r2SCAN+rVV10 gives monoclinic (P21/c) ZrO2 with Gd on 12.5% and Si on 6.25% of cation sites and compensating vacancies on 3.12% of O sites (fully relaxed Zr26Gd4Si2O62 supercell, one special quasi-random structure) (remark: not checked against measurements) a bulk modulus (Voigt–Reuss–Hill average) of 167 GPa and a Hill-averaged shear modulus of 76 GPa. PBEsol gives praseodymium-doped HfO2 in the polar Pca2_1 phase, Pr on 6.25% of cation sites with compensating V_O on 1.56% of O sites (fully relaxed Hf30Pr2O63 supercell, one special quasi-random structure) (remark: not checked against measurements) a bulk modulus (Voigt–Reuss–Hill average) of 204 GPa and a Hill-averaged shear modulus of 101 GPa.